Calculated properties

According to DD-PBE0 on HSE06 geometries, a hydrogen interstitial next to a lithium substitutional on magnesium in cubic MgO (space group Fm-3m, #225) (charge -1, spin 1/2, about C3v symmetry, nucleus: Mg with 1 H at 1.97 Å and 6 O at 2.10 to 2.14 Å, 1.97 Å from the atom with the most spin, mean of 3 alike) (remark: this charge is never the stable one) has a ²⁵Mg quadrupolar coupling constant C<sub>Q</sub> of 0.96 MHz and a site spin magnetisation (Voronoi-cell integration) of -0.001 electrons.